Simulation summary

formula; case; functional; remark; O 1s core-level shift (CLS) from the mean O binding energy in the pristine film [eV]
melt-quenched amorphous InGaZnO4 (quench rate 270 K/ps); "O atom (neighbours Zn at 1.98 Å (which has 4 O), Zn at 2.18 Å (4 O), In at 2.21 Å (6 O), In at 2.25 Å (6 O); 1.75 Å from the defect) at an O vacancy holding one H (charge +1; as H on metal; the missing O was bonded to 1 In, 1 Ga and 2 Zn; nearest metals Ga at 1.9 Å, Zn at 2.0 Å, In at 2.1 Å, Zn at 2.6 Å and Ga at 3.5 Å)"; HSE06 ΔSCF on r2SCAN geometries; "not checked against measurements; a learned potential made the glass; without the cell's charged background, about 0.2 eV higher per unit of positive charge"; -0.31